Computed values

Crystal & Space group & Case & Functional & Remark & Result \\
\hline
CdLi$_2$SiS$_4$ & Pmn2$_1$, orthorhombic & - & HSE06 & - & electronic permittivity 4.24; refractive index 2.06; birefringence 0.120; reflectance below the gap 0.120; electronic polarisability 20.5 Å³ per formula unit \\
PtLa$_2$CaO$_6$ & P2$_1$/c, monoclinic & holes & HSE06 + SOC & The holes are so heavy that they may hop rather than move in bands, which the calculation assumes & Seebeck coefficient at 900 K (doping 1e+18 per cm³) 812 μV/K; Seebeck coefficient at 900 K (doping 1e+19 per cm³) 614 μV/K; Seebeck coefficient at 900 K (doping 1e+20 per cm³) 416 μV/K; Seebeck coefficient at 900 K (doping 1e+21 per cm³) 217 μV/K \\
4H-BaRhO3 & P63/mmc & - & r2SCAN & has imaginary modes; may be too low, without LO-TO splitting & highest phonon frequency 623 cm-1 \\
CsSbO$_2$ & C2/c, monoclinic & - & r2SCAN & - & nearest neighbours (Sb–O) 1.97 Å; nearest neighbours (Cs–O) 3.00 Å \\